Calculated properties

DD-r²SCAN gives a pair made of a substitutional tin impurity at the silicon site and the silicon vacancy in alpha-quartz SiO$_2$ (P3$_2$21) (total magnetic moment 0 μB for q = -2 and 1 μB for q = -3) (remark: the same atoms are lower as another defect; a lower electronic state was found; it has rearranged away from the named sites; one charge is never the lowest (negative U); an unsure charge correction; one vibration describes it poorly; such values missed their lab check) a Huang Rhys factor (charge -2, from the geometry of charge -3) of 110, an effective phonon energy (charge -2, along the -2/-3 configuration coordinate) of 63 meV, an effective phonon energy (charge -3, along the -2/-3 configuration coordinate) of 79 meV and an emission width at 0 K (hole capture at charge -3) of 0.50 eV.
HSE06 hybrid DFT gives a substitutional phosphorus impurity at the oxygen site in beta-Ga$_2$O$_3$ (C2/m) (O site with 3 Ga ligands, mean bond length 1.91 Å, net spin moment 0 μB when the charge is +1 and 1 μB when it is 0, metastable geometry at charge +1) (remark: a lower electronic state was found; one charge is never the lowest (negative U); one vibration describes it poorly; such values missed their lab check) a Huang Rhys factor (charge +1, from the geometry of charge 0) of 40, an effective phonon energy (charge +1, along the +1/0 configuration coordinate) of 56 meV and an effective phonon energy (charge 0, along the +1/0 configuration coordinate) of 43 meV.
HISS gives a pair made of a substitutional arsenic impurity at the silicon site and hydrogen at an interstitial site in 4H-SiC (k-type Si site, M = 0 μB (q = +2), M = 1 μB (q = +1), metastable structure at q = +2) (remark: one charge is never the lowest (negative U); the pair isn't bound at some charges; one vibration describes it poorly; such values missed their lab check) a Huang Rhys factor (charge +2, from the geometry of charge +1) of 11, an effective phonon energy (charge +2, along the +2/+1 configuration coordinate) of 150 meV, an effective phonon energy (charge +1, along the +2/+1 configuration coordinate) of 146 meV and an emission width at 0 K (hole capture at charge +1) of 0.36 eV.